Lu1 Ni4 P2 [P4_2/mnm], crystal structure from r2SCAN by HSE06 + Boltzmann transport with a constant mean free path (remark: the same calculation in r2SCAN missed its lab check) → ordinary weak-field Hall coefficient at 295 K (negative if electron-like) (field along a) 4.00 ×10⁻¹⁰ m³/C, ordinary weak-field Hall coefficient at 295 K (negative if electron-like) (field along c) 6.75 ×10⁻¹⁰ m³/C, ordinary weak-field Hall coefficient at 295 K (negative if electron-like) (averaged over directions) 4.92 ×10⁻¹⁰ m³/C
Ni2NbSn [Fm-3m], r2SCAN structure by PBEsol + Boltzmann transport with a constant mean free path (remark: the same calculation in r2SCAN missed its lab check; the lattice has imaginary phonons at 295 K in one or more functionals) → ordinary weak-field Hall coefficient at 295 K (negative if electron-like) -3.36 ×10⁻¹⁰ m³/C